DFT results

BEEF-vdW run on Al5Ni2Nb (C2/m), cobalt-for-nickel substitution (CoNi), 1 in 8 finished: ΔE_sub = 0.07 eV